Within optPBE-vdW, Ga3Rh2Ru in No. 123 is found to have an energy of formation of -0.5 eV per atom.
Ge4SSe2Te in No. 160 was studied in PET-MAD-S 1.6 (machine-learned potential), where its energy of formation equals -0.1 eV per atom.
Within r2SCAN meta-GGA, Ba4SbTe2Cl in No. 139 is found to have an energy of formation of -2.0 eV per atom.
Within DFT-LDA, Al3Ag4MgCa2 in No. 115 (remark: doubtful: it includes the strain energy of another functional's geometry) is found to have an energy of formation of -0.3 eV per atom.
CrNbSi3C5 in No. 156 was studied in SevenNet-l3i5 (machine-learned potential), where its energy of formation equals 0.0 eV per atom.
BiAsSe in Pnma was studied in r2SCAN meta-GGA, where its energy of formation equals -0.2 eV per atom.
Within SevenNet-l3i5 (machine-learned potential), Y3Co2In3 in P-62m is found to have an energy of formation of -0.3 eV per atom.
Within RPA@r²SCAN, HgO in No. 186 (remark: doubtful: it includes the strain energy of another functional's geometry) is found to have an energy of formation of -0.3 eV per atom. In the lab, HgO (Pnma) shows a formation enthalpy of -90.79 kJ/mol (298 K).
In6N4PAs in No. 156 was studied in MACE-MPA-0 (machine-learned potential), where its energy of formation equals 0.1 eV per atom.
ZnNi2IrSc4 in No. 166 was studied in vdW-DF-C09 (remark: doubtful: it includes the strain energy of another functional's geometry), where its energy of formation equals -0.6 eV per atom.
Within DFT (PBEsol), Pt5Ca in No. 191 is found to have an energy of formation of -0.5 eV per atom.
Within r2SCAN meta-GGA, ScPd2 in Fd-3m (remark: doubtful: two programs disagree under PBEsol) is found to have an energy of formation of -0.7 eV per atom.
Within r2SCAN meta-GGA, Co3Ag4Cu5 in P3m1 is found to have an energy of formation of 0.2 eV per atom.
Al4Co5Ge in No. 123 was studied in WC (remark: doubtful: it includes the strain energy of another functional's geometry), where its energy of formation equals -0.5 eV per atom.
Within SCAN+rVV10, TiFeSn in P63/mmc (remark: doubtful: it includes the strain energy of another functional's geometry) is found to have an energy of formation of -0.1 eV per atom.
Within LAK, Nb2Ag2SeS5 in No. 8 (remark: doubtful: it includes the strain energy of another functional's geometry) is found to have an energy of formation of -0.8 eV per atom.
Within DFT (PBEsol), ScNi2Si3 in I4/mmm is found to have an energy of formation of -0.7 eV per atom.
Mo2HfSe2Te4 in No. 156 was studied in DFT-LDA (remark: doubtful: it includes the strain energy of another functional's geometry), where its energy of formation equals -0.5 eV per atom.
Within LAK, Sb2O5 in No. 65 (remark: doubtful: it includes the strain energy of another functional's geometry) is found to have an energy of formation of -1.5 eV per atom. In experiments on Sb2O5 (cubic), the formation enthalpy is -234.4 kcal/mol (298 K).
Within PET-OMat-S (machine-learned potential), LiHgSeH in R-3m is found to have an energy of formation of -0.3 eV per atom.
Within r2SCAN meta-GGA, Pb2Si2CGe3 in No. 35 is found to have an energy of formation of 0.4 eV per atom.
Within DFT (PBEsol), FeMnAl2 in P4/mmm is found to have an energy of formation of -0.3 eV per atom.
Zn2CaO3 in No. 156 was studied in AM05 (remark: doubtful: it includes the strain energy of another functional's geometry), where its energy of formation equals -1.8 eV per atom.
Within rev-vdW-DF2, CrZr3Se8 in No. 164 is found to have an energy of formation of -1.1 eV per atom.